Calculated properties

| formula | system | functional | remark | result |
|---|---|---|---|---|
| CH3O adlayer on Si-terminated TaSi2(10-12) | simulation cell of 1.53 nm² in the surface plane | rev-vdW-DF2 | not checked against measurements; the surface itself rearranges; may be far too high, as forms that rebuild the surface were set aside | average formation energy ΔE_form per adsorbed species at 11.8 adsorbates/nm², with gaseous CH4, H2O and H2 as references 0.49 eV; average formation energy ΔE_form per adsorbed species at 13.1 adsorbates/nm², with gaseous CH4, H2O and H2 as references 0.71 eV; average formation energy ΔE_form per adsorbed species at 13.8 adsorbates/nm², with gaseous CH4, H2O and H2 as references 0.99 eV |
| CN adlayer on Si-terminated NbSi2(10-12) | simulation cell of 1.53 nm² in the surface plane | RPBE//rev-vdW-DF2 | not checked against measurements; the surface itself rearranges; may be far too high, as forms that rebuild the surface were set aside | average formation energy ΔE_form per adsorbed species at 12.4 adsorbates/nm², with gaseous CH4, NH3 and H2 as references 3.05 eV |
| CHC overlayer on ScSi(010) (mixed Sc/Si termination, c < a < b) | simulation cell of 1.16 nm² in the surface plane | rev-vdW-DF2 | not checked against measurements | average formation energy per adsorbed species at 6.9 per square nanometre, relative to CH4 and H2 in the gas phase 3.41 eV |
| an adlayer of Cp on Al/Rh-terminated RhAl(110) | 1.01 nm² cell | RPBE//rev-vdW-DF2 | not checked against measurements | average formation energy per adsorbed species at 1.0 per square nanometre, relative to CH4 and H2 in the gas phase 6.52 eV; average formation energy per adsorbed species at 2.0 per square nanometre, relative to CH4 and H2 in the gas phase 6.63 eV; average formation energy per adsorbed species at 3.0 per square nanometre, relative to CH4 and H2 in the gas phase 6.83 eV; average formation energy per adsorbed species at 4.0 per square nanometre, relative to CH4 and H2 in the gas phase 7.11 eV |